Computed values

At the rev-vdW-DF2//r²SCAN+rVV10 level, the reaction MoCl5 → MoCl4* + Cl* at a full inhibitor layer of butylphosphonic acid (bound by BuPO3H2 → PC4H10O3* + ½ H2; 5.9 per nm²), less one molecule per cell, on clean (110) surface of molybdenum (in-plane cell area 1.54 nm²) (remark: not checked against measurements; a product has no bond to the surface, and might desorb; the inhibitors move aside, over an unknown barrier; the reference layer relaxed to a lower form) shows a reaction energy (from the separated reactants to the adsorbed products) of -1.47 eV.
According to r²SCAN+rVV10//rev-vdW-DF2, the reaction CH$_3$C(CH)CHC(CH$_2$)CH$_3$* + O* → CH$_3$C(C)CHC(CH$_2$)CH$_3$* + OH* on the Ru(0001) surface (remark: not checked against measurements) has a reaction energy (each species adsorbed separately) of 0.34 eV.